Computed values

compound  space group  case  functional  remark  result
Ba2HgGe (barium mercury germanide)  Fm-3m, No. 225  -  r²SCAN  with spin-orbit coupling  energy above competing phases 32 meV/atom
LiTlTe2 (lithium thallium telluride)  I-42d, No. 122  temperature: 300  r²SCAN  -  lattice thermal conductivity in its best direction at 300 K by the Boltzmann equation in r2SCAN 2.36 W/(m K); mean lattice thermal conductivity with one isotope of each element at 300 K by the Boltzmann equation in r2SCAN 2.22 W/(m K); share of the heat-carrying phonons' scattering that is by four-phonon collisions at 300 K by the Boltzmann equation in r2SCAN 22.0 %; free path beyond which half of the heat is carried at 300 K by the Boltzmann equation in r2SCAN 116.6 nm; lattice thermal conductivity along a at 300 K by the Boltzmann equation in r2SCAN 2.12 W/(m K); lattice thermal conductivity along b at 300 K by the Boltzmann equation in r2SCAN 2.12 W/(m K)